Computed values

Formula  Symmetry  Case  Theory  Result
AlCrRh4Ga2  P4/mmm  at 12 GPa  PBEsol+DMFT  largest long-lived d-shell local moment in the paramagnetic state 3.341 μB; largest equal-time local magnetic moment of any d shell 3.590 μB
PdAuSn  F4̄3m  -  PBEsol+DMFT  largest long-lived d-shell local moment in the paramagnetic state 0.022 μB; largest equal-time local magnetic moment of any d shell 0.668 μB; quasiparticle mass renormalisation 1.017
Zr₄MoN₅  R3̄m  -  PBEsol+DMFT  largest long-lived d-shell local moment in the paramagnetic state 0.341 μB; largest equal-time local magnetic moment of any d shell 1.714 μB; quasiparticle mass renormalisation 1.141
Fe₃NiSi₄  R3  under an applied pressure of 2.5 GPa  PBEsol+DMFT  largest long-lived d-shell local moment in the paramagnetic state 0.398 μB; largest equal-time local magnetic moment of any d shell 1.638 μB; quasiparticle mass renormalisation 1.526